Computed values

At the DFT-r2SCAN level, tetragonal Cr$_{8}$Ir [I4/mmm] (+1.5% uniaxial strain parallel to [001]) (remark: doubtful) shows an energy relative to the unstrained cell of 3.643 meV/atom.
According to DFT-PBEsol, orthorhombic NaAs$_{3}$O$_{4}$Br$_{2}$ [Amm2] has a formation energy of -1.12 eV per atom.
According to DFT-r2SCAN, trigonal Ta$_{3}$Ru$_{2}$CN$_{4}$ [P3m1] has a density of states within about 0.2 eV of the Fermi level of 0.664 states/eV per atom.
According to PET-OMat-S (machine-learned potential), triclinic Sc$_{4}$CSeS$_{2}$ [P$\bar{1}$] has a volume of 17.3 Å³ per atom.
At the OFR2 level, rhombohedral RuCu$_{3}$Al$_{3}$ [R3m] shows a density of states within about 0.2 eV of the Fermi level of 0.503 states/eV per atom.
According to DFT (LDA), tetragonal Ba$_{2}$AgTl$_{4}$Al$_{3}$ [P$\bar{4}$m2] has a volume of 25.7 Å³ per atom.
At the DFT-r2SCAN level, rhombohedral PbCdSSe [R$\bar{3}$m] (lattice parameters set to PbHgSSe values) shows a mean distance to the nearest neighbour of 2.886 Å and a mean distance from the Cd site to its 6 nearest neighbours of 2.841 Å.
According to DD-r2SCANH+SOC, delafossite LaCuO$_{2}$ [R$\bar{3}$m] ((10$\bar{1}$0)-plane biaxial strain: +1.6%) has a calculated band gap of 4.51 eV.
At the TASK level, β-Al$_{2}$TiO$_{5}$ (+2% uniaxial strain parallel to [001]) shows a calculated band gap of 3.92 eV.
According to DFT-r2SCAN, orthorhombic Rh$_{3}$Cu$_{2}$Ag$_{2}$ [Amm2] has a formation energy of 0.14 eV per atom.
According to DFT-r2SCAN, Cs2KYBr6 [Fm-3m] (+1.2% biaxial strain in the (001) plane) has a volume of 41.6 Å³ per atom.
According to BEEF-vdW, Ga7AlTeSe7 [P3m1] (-1% uniaxial strain along [1-100]) has a calculated band gap of 0.64 eV.
According to DFT-HSE06, trigonal Co$_{2}$AlGa$_{2}$ [P$\bar{3}$m1] (lattice parameters set to Co$_{2}$AlSi$_{2}$ values) has a density of states within about 0.2 eV of the Fermi level of 0.499 states/eV per atom, a shear modulus (Hill average) of 96.11 GPa, a Young's modulus (Hill average) of 255.4 GPa, an elastic constant C11 of 368.6 GPa, an elastic constant C12 of 185.5 GPa and an elastic constant C13 of 140.3 GPa.
At the TPSS level, tetragonal LiBi [P4/mmm] shows a formation energy of -0.41 eV per atom.
At the PET-OMat-S (machine-learned potential) level, FeCoPt2 [P4/mmm] shows a volume of 13.7 Å³ per atom.
When In2Se (phase not stated) at ambient pressure is measured, the density is 6.17 g/cm³. At the DFT-r2SCAN level, orthorhombic In$_{2}$Se [Pnnm] (under 2 GPa pressure) shows a lattice constant a of 11.29 Å, a lattice constant b of 15.12 Å, a lattice constant c of 3.786 Å, a density of 6.343 g/cm³, a mean distance to the nearest neighbour of 2.788 Å and a shortest distance from Se to its first shell of neighbours of 2.740 Å.